First-principles data

We ran vdW-DF2 on Si(nPr)(OMe)3 adsorbed on bare β-Mo2N(001) (coverage 0.69 × 10¹⁴ cm⁻², molecular state) (remark: the surface is metastable, as it has a lower form) and found that its d_min(Si_ads-N_surf) is 1.80 Å.
We ran rev-vdW-DF2 on SiF4 adsorbed at the bare (100) facet of TiN (coverage 0.86 × 10¹⁴ cm⁻², molecular state) and found that its d_min(Si_ads-N_surf) is 1.72 Å.
We ran vdW-DF2 on SiH2(NHtBu)2 adsorbed on bare cubic TaN(100), distorted (coverage 0.65 per nm², intact) (remark: the thin slab distorts; the surface is metastable, as it has a lower form) and found that its d_min(Si_ads-N_surf) is 1.76 Å.
When Si2Cl6 adsorbed on β-Si3N4(0001) with 6.0 NH2 and 6.0 NH per nm² (coverage 0.67 per nm², intact) is calculated with r2SCAN+rVV10, the d_min(Si_ads-N_surf) is 1.83 Å, the shortest H-bond distance r(H···Cl), surface N-H donor is 2.44 Å, the largest change in Si–Cl bond distance upon adsorption is 0.245 Å and the largest change in silicon-silicon bond length on adsorption is 0.044 Å.
We ran rev-vdW-DF2 on SiH4 adsorbed at the bare (100) facet of ZrN (coverage 0.73 × 10¹⁴ cm⁻², molecular state) and found that its d_min(Si_ads-N_surf) is 1.76 Å.